Calculated properties

LDA run on CoPtSi4 in P4/mmm, Cu substituting for Co, 1 in 4 finished: DOS near EF (about ±0.4 eV) = 0.223 states/eV per atom